compound & space group & case & experimental value & method & remark & result \\
\hline
Ti$_{2}$Zr$_{3}$Mg & #123 & - & - & GGA-PBEsol & - & bulk modulus B$_{0}$ 83 GPa \\
Al$_{5}$P$_{2}$As$_{3}$ & #5 & (100) slab, film 17.7 angstroms in thickness & - & LDA & - & theoretical electronic band gap 0.50 eV \\
CaTi2WO8 & C2/m & (100) surface, 10.5 Å film & - & HISS & - & electron affinity 4.58 eV \\
D019 YAl3 & P63/mmc & Si substituting for Al, 1 in 18 & - & r²SCAN & - & a-axis lattice constant 6.280 Å; c lattice constant 4.545 Å; average distance from the impurity site to the 12 nearest atoms 3.005 Å; per-atom volume change ΔV/V$_{0}$ -1.041 % \\
WSSe & #51 & isolated sheet, number of layers: 4 & - & r²SCAN+D3(BJ) & - & m$_{h}$* (harmonic average over directions) 0.789 m0 \\
Ga$_{2}$In$_{2}$SSe$_{3}$ & #6 & isolated sheet, number of layers: 2 & - & PBEsol+D3(BJ) & - & m$_{h}$* (harmonic average over directions) 3.060 m0 \\
IrMoZrHf & #216 & (110) slab, film 4.6 angstroms in thickness & - & HSEsol+SOC & doubtful: it includes the strain energy of another functional's geometry & surface energy γ 2.54 J/m^2 \\
Ba6Sn3AlIn2 & Cm & - & - & r²SCAN & - & Al–neighbour distance averaged over the 3 closest atoms 2.783 Å; In–neighbour distance averaged over the 3 closest atoms 2.948 Å \\
RbAuSeS2 & C2/c & (100) surface, 12.1 Å film & - & LDA & doubtful: the cells may differ in a second way, such as a distortion that only some of them made, so their differences needn't come from the stated change & electron affinity 3.57 eV \\
Cd3Zn13Au2Se12Te6 & P1 & far pair & - & N12 & - & theoretical maximum bandgap in the neighbourhood of the Fermi energy 0.556 eV; theoretical energy gap between occupied and unoccupied states 0.000 eV \\
Pd$_{2}$RbCs$_{3}$H$_{8}$ & #81 & - & - & GGA-PBEsol & - & formation energy -0.32 eV/atom \\
CrPd3 & Fmmm & neutral O interstitial, 32-atom cell, Pd-rich & - & HSE06 & doubtful: it includes the strain energy of another functional's geometry & formation enthalpy -0.01 eV \\
In3NP2 & Cmc21 & (110) surface, 7.7 Å film & - & HSE06 & - & theoretical minimum direct band gap 1.835 eV \\
W$_{2}$Nb$_{2}$SeTe$_{7}$ & #156 & Sb-on-Te substitution (site 6 of 7), site fraction 1/21 & - & HSE06 & - & density of states N(E) averaged over approximately E$_{F}$ ± 0.4 eV 0.396 states/eV per atom \\
CoNi2CuAl4 & R-3m & neutral Cu vacancy, 32-atom cell, from the pure elements & - & HSE06 & doubtful: it includes the strain energy of another functional's geometry & formation enthalpy 0.02 eV \\
Ge$_{3}$Bi$_{2}$S$_{6}$ & #160 & neutral Bi interstitial, 33-atom supercell, elemental reference states & - & r²SCAN+rVV10 & - & formation enthalpy 0.85 eV \\
SrCaAg4 & C2 & - & - & r²SCAN & - & theoretical density 6.359 g/cm3; average nearest-neighbor distance ⟨d$_{NN}$⟩ 2.936 Å; Ca–neighbour distance averaged over the 16 closest atoms 3.509 Å; Sr–neighbour distance averaged over the 16 closest atoms 3.519 Å \\
AlCo$_{2}$Si$_{2}$ & #164 & - & - & GGA-PBEsol & - & density of states N(E) averaged over approximately E$_{F}$ ± 0.4 eV 0.348 states/eV per atom \\
InCs$_{2}$Br$_{5}$ & #123 & - & - & B3LYP & - & elastic stiffness coefficient c$_{44}$ 1.66 GPa; Poisson's ratio (Voigt–Reuss–Hill average) 0.315; longitudinal wave speed c$_{L}$ in a polycrystal 1.832 km s⁻¹; polycrystalline transverse sound velocity 0.952 km s⁻¹; Debye temperature Θ$_{D}$ from the average sound velocity 88.56 K \\
B2 RuV & - & (110) slab, film 8.4 angstroms in thickness & - & SOGGA & doubtful: it includes the strain energy of another functional's geometry & surface energy γ 2.78 J/m^2 \\
CdPb$_{2}$Se$_{2}$Te & #71 & - & - & r²SCAN & - & formation energy -0.57 eV/atom \\
Al$_{6}$CuNiPt$_{2}$ & #8 & Au-on-Pt substitution (next to 8 Al, 2 Cu and 1 Pt), site fraction 1/6 & - & MS-PBEl & doubtful: it includes the strain energy of another functional's geometry & substitution energy 1.56 eV \\
Sr5Ta4O15 & P-3m1 & - & a = 5.67, c = 11.42 Å (Ba5Ta4O15 type) & HSE06 & - & a-axis lattice constant 5.662 Å; c lattice constant 11.56 Å; theoretical density 7.252 g/cm3; average nearest-neighbor distance ⟨d$_{NN}$⟩ 2.053 Å; Ta–neighbour distance averaged over the 3 closest atoms 1.895 Å \\
indium germanate (In$_{2}$Ge$_{2}$O$_{7}$) & #227 & Ga-on-Ge substitution, site fraction 1/8 & undoped In2Ge2O7 (C2/m): band gap = 4.43 eV & B3LYP & doubtful: the cell isn't fully relaxed & theoretical maximum bandgap in the neighbourhood of the Fermi energy 2.182 eV; theoretical energy gap between occupied and unoccupied states 0.000 eV; total spin moment per cell 1 μ_B; largest atomic spin magnetic moment 0.179 μ_B \\
Cu$_{2}$Ni$_{3}$Co & #99 & (110) slab, film 5.2 angstroms in thickness & - & LDA & doubtful: it includes the strain energy of another functional's geometry & surface energy γ 2.99 J/m^2 \\
Sn$_{2}$InPd$_{8}$ & #71 & (001) slab, film 18.2 angstroms in thickness & - & HSE06 & - & work function 4.73 eV \\
Sn$_{2}$BaCs$_{2}$Te$_{4}$ & #12 & neutral Te monovacancy (7-fold site), 27-atom supercell, elemental reference states & - & r²SCAN+D3(BJ)-ATM & - & formation enthalpy 2.37 eV \\
TaSn3S8 & P2/m & Se substituting for S (site 1 of 4), 1 in 16 & - & r²SCAN & - & density of states N(E) averaged over approximately E$_{F}$ ± 0.4 eV 0.165 states/eV per atom \\
ZnBeTe$_{2}$ & #122 & B-on-Zn substitution, site fraction 1/8 & - & r²SCAN & doubtful & total spin moment per cell 0.111 μ_B; largest atomic spin magnetic moment 0.039 μ_B \\
Zr$_{4}$Hf$_{4}$CN$_{7}$ & #8 & neutral O in an interstitial position, 48-site supercell & - & HSE06 & - & density of states N(E) averaged over approximately E$_{F}$ ± 0.4 eV 0.235 states/eV per atom \\
AgPd$_{3}$Hf$_{2}$ & #99 & - & - & r²SCAN+SOC & - & density of states N(E) averaged over approximately E$_{F}$ ± 0.4 eV 0.371 states/eV per atom \\
K$_{2}$SbBr$_{5}$ & #5 & (100) slab, film 11.8 angstroms in thickness & - & GGA-PBEsol & - & E$_{vac}$ − E$_{VBM}$ 6.08 eV \\